Computed values

Fe4 Sc1 Zr1 (F-43m, No. 216); r²SCAN; modulus of elasticity in shear: 81 GPa; Young's modulus: 202 GPa
YSc2Zr2N5 (R-3m), (10-17) surface; r²SCAN; E_surf: 1.70 J/m^2